## Ba3LaAlGeO8 [P2_1/m, #11]
r²SCAN results
density: 5.76 g/cm^3
E_hull (compound itself excluded from the hull): 14 meV atom⁻¹
cohesive energy of the solid: 5.92 eV atom⁻¹

## AuGaTeS [Pna21]
r²SCAN results
density: 6.85 g/cm^3
E_hull (compound itself excluded from the hull): 119 meV atom⁻¹
cohesive energy of the solid: 3.22 eV atom⁻¹